Within CCSD(T)//PBE0-D3(BJ), the gas-phase reaction ZnCpMe → ZnMe + Cp (remark: not checked against measurements) is found to have a bond dissociation enthalpy at 298 K of 334.5 kJ mol⁻¹.